RuRhNi2Cu8 (I4/mmm) by PET-OMat-S (machine-learned potential) => transverse speed of sound in a polycrystal 2.461 km/s, elastic Debye temperature 359.2 K
Cd₂Hg₂SSe₃(112̄0) (P3m1), film thickness 10.7 Å by LDA => electron affinity 4.76 eV
In₂Al₃P₅(100) (C2), film thickness 8.9 Å by PBEsol+D3(BJ) (remark: doubtful: it includes the strain energy of another functional's geometry) => surface energy 1.34 J/m²
WMoO4 (C2/m), Sb substituting for Mo, 1 in 6 by HSE06 => substitution energy 4.28 eV